First-principles data

optB88-vdW gives a (010) surface slab of intermetallic CoFe (approximately 10 Å thick, {110} in cubic notation) a WF of 5.18 eV. PBE predicts that the (111) surface of Tl [Im-3m] (9.2 Å film) has a WF of 3.33 eV. Experimentally, Tl (β, Im-3m) has a work function of 3.78 eV (polycrystal, 533 K, photoemission). PBEsol gives the (11-20) surface plane of zirconium beryllium silicide ZrBeSi [P6_3/mmc] (7.4-Å-thick slab) a WF of 4.55 eV. PBE predicts that c-boron phosphide(110) (4.8-Å-thick slab) has a WF of 5.84 eV. PBE gives lithium magnesium nitride(001) [Pnma] (5.0-Å-thick slab) a WF of 2.69 eV. PBEsol gives a (11-20) surface slab of tantalum nitride (with a thickness of about 7 Å) a WF of 4.48 eV. LDA predicts that NiPdGeSi(010) [Pmc2_1] (17.7-Å-thick slab) has a WF of 4.63 eV. PBE gives ZrHfCN(11-20) [P3m1] (8.0-Å-thick slab) a WF of 3.50 eV. PBEsol gives the (100) surface plane of iron cobalt telluride FeCoTe2 [Imm2] (9.8-Å-thick slab) a WF of 4.57 eV. PBE gives a neutral Te-on-Bi antisite (TeBi) in a sheet of BiSbTe3 (periodic cell with 35 atoms) a WF of 4.24 eV. PBEsol predicts that intermetallic Ru3Pt(100) [Imm2] (8.1-Å-thick slab) has a WF of 4.85 eV. LDA gives the (001) surface of AuCuSn2 [Pnnm] (8.6 Å film) a WF of 4.58 eV. PBE predicts that a nanosheet of lead zinc oxide PbZnO2 [P4mm] (layer count 4) (remark: doubtful) has a WF of 4.14 eV. PBE predicts that a sheet of ZrSnSe4 has a WF of 5.84 eV. PBE predicts that the (010) surface plane of nisbite (nickel diantimonide) (6.4-Å-thick slab) has a WF of 4.36 eV. MS2 gives the (0001) surface of Cu3Sn [P63/mmc] (4.2 Å film) a WF of 4.48 eV.